antipolar Pbca ZrO2 (100) slab in vacuum (6 cation layers), planes indexed using lattice constants 10.1, 5.3, 5.1 Å, after adsorption of 1 NH3 on each face of the 27 Å² cell
functional: one-shot HSE06 on r2SCAN+rVV10 orbitals and geometries
remark: not checked against measurements; the bare film is only metastable
ΔE per adsorbed NH3 with respect to the clean film (negative when adsorption is favored): -1.284 eV

α-quartz silicon dioxide (#154), tin-on-silicon substitution next to an arsenic-on-silicon substitution, charge 0, spin 1/2, about C1 symmetry, nucleus: O with 1 Si at 1.63 Å and 1 As at 1.83 Å, 1.83 Å from the atom with the most spin
functional: DD-PBE0 on HSE06 geometries
remark: this charge is never the stable one
¹⁷O A_iso: -149 MHz
anisotropic ¹⁷O hyperfine coupling constant b (A∥ = a + 2b): -38.4 MHz
quadrupolar coupling constant χ of oxygen-17: -6.35 MHz
local spin population from Voronoi analysis: 0.221 electrons

gaseous WO2Cl, name: chlorodioxotungsten
functional: binary-encounter-Bethe (BEB) theory on G0W0 levels//ωB97X-D3(BJ)
remark: not checked against measurements
σ_max (total electron-impact ionization): 10.6 Å²
electron energy at the peak of the ionisation cross section: 83 eV

Ni monomer on Fe(100)
functional: RPBE
shortest distance to an Fe atom at the transition state of the lowest-barrier hop: 2.22 Å
perpendicular height at the transition state for the most favourable hop, referenced to the clean surface's highest atom: 1.17 Å
Bader charge at the saddle point for the most favorable hop: -0.25 e
unsigned Hirshfeld spin moment of the adatom in the transition state for the easiest hop: 0.95 μ_B

Si (elemental silicon), substitutional selenium atom next to a substitutional boron atom, charge 0, spin 1/2, about Cs symmetry, nucleus: Si with 4 Si at 2.36 to 2.37 Å, 5.87 Å from the atom with the most spin, mean of 2 alike
functional: DD-PBE0 on HSE06 geometries
remark: probably depends on the cell's size
local spin population from Voronoi analysis: 0.006 electrons

the reaction Ru(chd)(CO)3* → Ru(chd)(CO)2* + CO* on Ru(10-15) precovered with 5.9 O per nm², 1.69 nm² cell, chd: 1,3-cyclohexadiene
functional: optB88-vdW//rev-vdW-DF2
remark: the same calculation in rev-vdW-DF2 missed its lab check on clean surfaces' barriers; the layer rearranges into a higher form than its reference, and a lower one may exist; the search may have missed a lower arrangement of the layer; it binds differently on the clean surface
coverage-induced shift of the transition-state energy from its clean-surface value, both relative to the gas phase: 1.20 eV

surface-hydroxylated α-Al2O3(0001) with bridge-bonded OH at an areal density of 15.3 nm⁻², band of the Ti-O stretch of O bonded to two Al and Ti (mixed with the Al-O stretch of O bonded to two Al and Ti; one mode per cell) at the reacting site after the step O-SiMe3* + TiCl4 → O-TiCl3* + SiMe3Cl (earlier: SiMe3(NMe2) binds at O-H and loses NMe2 as HNMe2), cell area 1.4 nm²
functional: r2SCAN+rVV10
remark: such values missed their lab check in r2SCAN+rVV10; the product may have lower forms
vibrational frequency in the harmonic approximation: 774 1/cm
harmonic frequency with H replaced by D: 784 1/cm

transition state of the gas-phase protolysis Pt(CH3)(cod)(OH) + H2O → Pt(cod)(OH)2 + CH4, singlet path; cod: 1,5-cyclooctadiene
functional: ωB97X-D3(BJ)
r_Pt–C (breaking bond): 2.44 Å
breaking-bond Pt-C MBO: 0.45
r_H–O (breaking bond): 1.25 Å
breaking-bond H-O MBO: 0.45
bond-forming Pt···O distance: 2.26 Å
Mayer bond index for the forming Pt-O bond: 0.37

ZnInGaO4 (IGZO) (#160), beryllium-on-gallium substitution, ordered host, 1×10²⁰ defects per cm³ in charge state +1, at 300 K, within the RTA, excluding free-carrier scattering
functional: r2SCAN + T-matrix and Boltzmann transport
remark: this method missed its lab check on dopants that give free carriers; the defect's scattering is probably a little low; the real, disordered material conducts heat much less well
cut-off frequency below which phonon modes account for 50% of the lattice heat conduction: 1.3 THz
phonon mean-free-path threshold below which 50% of heat conduction occurs: 220 nm

gas-phase ligand exchange between SnH2Cl2 and AlH3 to form SnH3Cl and AlH2Cl
functional: ωB97M-V//ωB97X-D3(BJ)
remark: not checked against measurements
heat of reaction ΔH at 298 K: -80.6 kJ/mol
ΔrG(100 °C, 1 bar): -83.7 kJ/mol
ΔrG(200 °C, 1 bar): -84.6 kJ/mol
ΔrG(300 °C, 1 bar): -85.5 kJ/mol
ΔrG(400 °C, 1 bar): -86.4 kJ/mol

gas-phase dissociative electron ionization of ScCl3(py) with loss of Cl⁺, leaving neutral ScCl2(py) and 2 outgoing electrons, py: pyridine
functional: B2GP-PLYP-D3(BJ)//ωB97X-D3(BJ)
remark: not checked against measurements
0 K thermochemical limit for the reaction: 18.25 eV

MgCl2(10-14) surface, reaction Mg* + 2 Cl* + CNCH3(g) → Mg vacancy + MgCl2(CNCH3)(g) at a top Mg atom (originally bonded to 5 Cl), 1.56 nm² surface cell
functional: r2SCAN+rVV10
remark: not checked against measurements
overall energy of reaction per atom etched: 2.27 eV